First-principles data

low-density non-crystalline InGaZnO4 (mass density 4.75 g/cm³), H atom (of a hydroxyl; nearest O at 0.970 and 2.47 Å; its O has Ga at 2.07 Å (which has 5 O), Zn at 2.15 Å (4 O), In at 2.46 Å (5 O)) at interstitial H (charge -1; as a hydroxyl; nearest metals Ga at 2.4 Å, Zn at 2.6 Å, In at 2.8 Å, Zn at 3.3 Å and Zn at 3.4 Å) by HSE06 on r²SCAN geometries (remark: such values missed their lab check, which had only other elements; a learned potential made the glass; metals trap two of the electrons, and in HSE06 such forms are almost never as stable as charge +1; includes a lasting rearrangement of the glass) => quadrupole coupling C_Q of ²H 0.293 MHz, field-gradient asymmetry η 0.03